Simulation summary

Within GGA-PBEsol, a 2D slab of SrBa3F4I4 (remark: doubtful: the cell and its end members may not have kept one structure) is found to have an alloy formation energy referenced to the corresponding SrFI and BaFI sheets of 6.924 meV/atom.